Simulation summary

When tetragonal SrPt₂GeAl in I-4m2 is calculated with LAK, the energy of formation is -0.92 eV per atom.
When tetragonal CeSnO₄ in P4/mmm (under biaxial strain of -4.5% in the (001) plane, other dimensions fixed) is calculated with HSE06 hybrid DFT, the lowest optical phonon at the zone centre (negative if imaginary) is -282.1 cm⁻¹.
Experiment gives CuI (F-43m) a band gap of 2.95 eV (298 K). When beta-copper(I) iodide in P-3m1 is calculated with HSE06+D3, the calculated smallest direct gap is 2.941 eV.
We ran r2SCAN meta-GGA on TlSnI3 in R-3 and found that its energy of formation is -0.75 eV per atom.